BaB4O6F2 in P2_1/c
functional: DFT (r2SCAN)
elastic constant (C44): 12.1 GPa
elastic constant (C55): 72.6 GPa
elastic constant (C66): 10.0 GPa
elastic constant (C15): 13.0 GPa
elastic constant (C25): 2.9 GPa
elastic constant (C35): 23.9 GPa

Pd3P in Pnma
functional: DFT (r2SCAN)
resistivity times mean free path along worst axis: 20.3 ×10⁻¹⁶ Ω m²

Sr3Mn2AlO9 in P-3m1
functional: r2SCAN+U
states at the Fermi level: 0.29 per eV per atom

Li3TbBi2 in P-3m1
functional: DFT (r2SCAN)
shear modulus: 32.2 GPa
Young's modulus: 76.9 GPa
Poisson ratio: 0.19
density: 7.28 g/cm³
hydrostatic bulk modulus: 41.9 GPa
universal anisotropy index: 0.89